Calculated properties

| crystal | space group | case | functional | remark | result |
|---|---|---|---|---|---|
| acid hydrolysis of the Si–H bond in SiH<sub>3</sub>-H by aqueous H<sub>3</sub>O⁺ | - | reactants plus 3 explicit H2O, etchant conc. 1 M, direct non-adduct route | ωB97M-V/C-PCM//B3LYP-D4 | this method missed its lab check; the change with temperature is unreliable; probably too high, as the hydronium must stay beside the bond | log10 k (Eyring, per bond, k in s⁻¹, 80 °C, 1 M etchant) -7.5; log10 k (Eyring, per bond, k in s⁻¹, 160 °C, 1 M etchant) -5.2 |
| a-In–Ga–Zn–O with cation ratio In:Ga:Zn = 4:1:1 | - | In atom (bonded to 5 O at 2.06 to 2.26 Å), melt-quench model no. 5, without defects | r2SCAN | such values missed their lab check, which had only other elements; a learned potential made the glass | ¹¹⁵In quadrupole coupling C_Q (eQV_zz/h) 155 MHz; electric-field-gradient (EFG) asymmetry η 0.61 |
| silicon nitride wet-etch step in which water, aided by H<sub>3</sub>PO<sub>4</sub>, cleaves the Si-N bond of the model cluster Si(NHSiH<sub>3</sub>)<sub>2</sub>(NH<sub>2</sub>)-NH<sub>2</sub> in aqueous solution | - | 3 additional explicit water molecules, 1 M etchant, associative mechanism | ωB97M-V/SMD//B3LYP-D4 | this method missed its lab check; the change with temperature is unreliable; another of the molecules may react from a side branch more easily; ωB97M-V's Si-N barriers are far below those from measured etch rates | maximum Gibbs energy rise from the reactants or any minimum to a later transition state at 80 °C 52.0 kJ/mol; log10 k (Eyring, per bond, k in s⁻¹, 80 °C, 1 M etchant) 5.2; maximum Gibbs energy rise from the reactants or any minimum to a later transition state at 160 °C 53.8 kJ/mol; log10 k (Eyring, per bond, k in s⁻¹, 160 °C, 1 M etchant) 6.5 |
| α-cristobalite SiO<sub>2</sub>(101) with a single-silanol density of 4.9 nm⁻² | - | reaction O-H* + SiMe(OMe)3 + H2O → O-SiMe(OMe)2* + MeOH + H2O (first ligand exchange), simulation box cross-sectional area: 1.63 nm2 | r2SCAN+rVV10 | - | E<sub>HOMO</sub> − E<sub>vac</sub> of the slab after the reaction step with any gaseous product removed -7.09 eV; post-reaction slab LUMO (vs. vacuum, any volatile product removed) -1.28 eV; outward dipole of the supercell after the reaction and removal of any gaseous by-product, minus that of the pre-reaction surface 0.28 e Å |
| 4H-SiC | P63mc | F on C's site next to interstitial F, on the quasi-cubic site of C, net spin 1 μB at charge +1 and 0 μB at charge 0 | HISS | - | mass-weighted lattice relaxation ΔQ between the +1 and 0 charge states 0.50 amu^½ Å; largest atomic displacement between the +1 and 0 charge states 0.05 Å |
| solid Bi(C3HF6O)3(py)2 (C3HF6O has SMILES [O-]C(C(F)(F)F)C(F)(F)F) | - | crystal of discrete molecules, P32, 3 f.u. per primitive cell | rev-vdW-DF2 | - | ρ<sub>calc</sub> 2.172 g/cc; lattice constant a 13.950 Å; lattice constant c 11.819 Å; lowest zone-centre optical phonon wavenumber 13 cm-1 |
| bilayer of CdI<sub>2</sub>-type ZnBr<sub>2</sub> on SnS<sub>2</sub> with parallel layers in AbC/BcA stacking | - | stacking listed bottom to top, anions in uppercase, layers strained to a common in-plane lattice constant | LDA | not checked against measurements | interlayer sliding energy measured from the AbC AbC registry 8.06 meV per unit cell; van der Waals gap (distance between facing atomic planes) 3.059 Å; electrostatic potential difference (vacuum above minus vacuum below) 117.8 mV; rigid-layer shear mode frequency 14.8 cm-1; ω<sub>LBM</sub> (rigid layers) 30.2 cm-1 |
| a shorted capacitor of polar (Pca21) Hf0.5Zr0.5O2 (001) between Ta-ended TaC(111) electrodes | - | 8 cation planes thick, ordered alloy, rock-salt TaC strained to fit the film, abrupt single-domain model, polarization counted from cubic fluorite, polarized from bottom to top, with one O moved from the film's outermost layer into the electrode at the bottom interface, one per 79 Å², neutral cell, planes counted from the interface that the polarization points away from | r2SCAN+rVV10 | not checked against measurements | cation ⟨q<sub>Bader</sub>⟩ in cation layer 7 2.66 e; cation ⟨q<sub>Bader</sub>⟩ in cation layer 8 2.19 e |